DFT results

Task: estimate the ωB97M-V//r2SCAN+rVV10 result for the reaction Hf* + Cl* + Hacac(g) → Hf(acac)* + HCl(g) at a top Hf atom (originally bonded to 4 O and 3 Cl) on chlorinated monoclinic HfO2(-111), with 9.2 Cl per nm² (1.31 nm² cell) (remark: not checked against measurements; includes the strain of a crowded layer; may include a rearrangement of the surface).
Answer: reaction energy of ligand uptake -1.07 eV

Q: What does ωB97M-V//r2SCAN+rVV10 give for the reaction Al* + F* + Ga(NMe2)3(g) → Al(NMe2)* + GaF(NMe2)2(g) at a top Al atom (originally bonded to 3 F and 3 O) on fluorinated α-Al2O3(0001), with 10.2 F per nm² (in a rebuilt form of the surface, 1.37 nm² cell) (remark: not checked against measurements; the starting site has a lower form; the surface has many rebuilt forms, and lower ones may exist)?
A: The reaction energy of ligand uptake is -0.74 eV.

Task: estimate the r2SCAN+rVV10 result for the reaction Al(CO)* + CO(g) → Al(CO)2* at the added Al atom (originally bonded to 5 F) on α-AlF3(01-12) carrying one AlF3 adspecies (1.92 nm² surface cell) (remark: not checked against measurements; a state may be metastable).
Answer: reaction energy of ligand uptake -0.26 eV

Task: estimate the r2SCAN+rVV10 result for the reaction Zr(acac)* + F* + Hacac(g) → Zr(acac)2* + HF(g) at the added Zr atom (originally bonded to 6 F) on β-phase ZrF4(100) with a single added ZrF4 unit (1.54 nm² surface cell) (remark: not checked against measurements).
Answer: reaction energy of ligand uptake -0.52 eV